[PET-OMat-S (machine-learned potential)] Cd2Zn2STe3 [R3m]: V/N = 30.4 Å3/atom
[BEEF-vdW] Zr₃Ni₄ [I4/mmm, no. 139]: V/N = 16.0 Å3/atom
[HSE06+D3] C₄O₂Se₄ [P2₁/c, no. 14], at p = 6 GPa: V/N = 15.2 Å3/atom
[WC] ThCr2Si2-type BaRh2As2 [I4/mmm], +2% uniaxial strain along [001]: V/N = 21.1 Å3/atom
[LDA] YNaPb₂S₄ [P2/m, no. 10]: V/N = 23.0 Å3/atom
[Stillinger-Weber (force field)] HgCdSeTe [Pmn2₁, no. 31]: V/N = 30.6 Å3/atom
[EAM (force field)] PdAu [Fd3̄m, no. 227]: V/N = 15.8 Å3/atom
[HSE06] YRhC [P4₂/mmc, no. 131]: V/N = 16.5 Å3/atom